At the DFT (PBEsol) level, antisite disorder in Al2Ca in Fd-3m (long-range order parameter 0.01, where 1 is ordered and 0 random) (remark: the lattice partly rebuilt itself on relaxing; a cell changed shape, which a film might not allow) shows a theoretical density of 2.25 g/cm^3 and a volume dilatation referred to a perfect lattice of as many sites (uncertain by no less than 0.5 percentage points) of 11.0 %.
At the r2SCAN+rVV10 level, Pca2₁ Hf0.5Zr0.5O2 with 6.25% Mg on cation sites, compensated by vacancies on 3.12% of O sites ((001) film at -2% biaxial strain, one quasi-random Hf15Zr15Mg2O62 cell) shows a calculated density of 8.118 g/cm^3 and an effective polar phonon frequency ω_eff of 303 cm-1.